Calculated properties

| Formula | Symmetry | System | Method | Remark | E − E(P4/mmm ordering) [meV atom⁻¹] |
|---|---|---|---|---|---|
| rhombohedral CdHgSe$_{2}$ | #166 | - | RPA@r2SCAN | - | 13.07 |
| Mg6ZnAl | Amm2 | - | vdW-DF2 | doubtful: it includes the strain energy of another functional's geometry | 0.128 |
| tetragonal Ta$_{2}$NbMo$_{3}$ | #139 | I4/mmm chemical order, 67% hetero-pairs | LDA | doubtful: it includes the strain energy of another functional's geometry | 1.423 |
| tetragonal Ca$_{2}$LaIn$_{9}$ | #139 | I4/mmm chemical order, 56% hetero-pairs | HSE06 | doubtful: it includes the strain energy of another functional's geometry | 3.247 |
| tetragonal BaCa$_{3}$Se$_{4}$ | #139 | - | HSE06 | - | 5.437 |
| tetragonal FrCsPtH$_{2}$ | #107 | - | LAK | doubtful: it includes the strain energy of another functional's geometry | -0.265 |
| GdZn2SiGe | I4mm | - | MACE-MPA-0 (machine-learned potential) | - | 2.439 |
| tetragonal Ti$_{3}$RuZn$_{2}$ | #139 | I4/mmm chemical order, 56% hetero-pairs | r2SCAN | - | 24.15 |
| tetragonal Y$_{3}$ZnGa$_{2}$ | #139 | I4/mmm chemical order, 56% hetero-pairs | MS-B86bl | doubtful: it includes the strain energy of another functional's geometry | -4.337 |
| tetragonal Co$_{3}$GaAl$_{2}$ | #139 | I4/mmm chemical order, 56% hetero-pairs | SCAN | doubtful: it includes the strain energy of another functional's geometry | -2.119 |
| Mg4GaPb | R-3m | - | BEEF-vdW | doubtful: it includes the strain energy of another functional's geometry | -1.145 |
| tetragonal Sc$_{3}$RhCo$_{2}$ | #139 | I4/mmm chemical order, 56% hetero-pairs | r2SCAN | doubtful: it includes the strain energy of another functional's geometry | -32.73 |